DFT results

A C atom (in C4H10Ga; bonded to 2 H, C and Ga; one of 2 alike) of reacted GaEt3 (split into C4H10Ga (on Ge) and C2H5 (on Si)) on clean Si0.5Ge0.5(100)-p(2×2) with buckled dimers (θ = 0.82 nm⁻²) was studied in r²SCAN+rVV10 (remark: one random arrangement of the alloy; other products may be lower), where its shortest bond length C-H equals 1.09 Å, its longest bond length C-H equals 1.10 Å, its bond length C-C equals 1.53 Å, its bond length C-Ga equals 1.97 Å and its height above the adsorbate-free surface's top heavy atom equals 2.4 Å.

Within r²SCAN+rVV10, a C atom (in C11H24N3Zr; bonded to 3 H, N and Zr) of reacted ZrCp(NMe2)3 (turned into C11H24N3Zr (with H from the slab, on Hf and O)) on OH-terminated m-HfO2(001) (7.6 bridging OH nm⁻²) (θ = 0.95 nm⁻²) (remark: other products may be lower) is found to have a shortest bond length C-H of 1.09 Å, a longest bond length C-H of 1.11 Å, a bond length C-N of 1.47 Å, a bond length C-Zr of 2.63 Å and a height above the adsorbate-free surface's top heavy atom of 1.5 Å.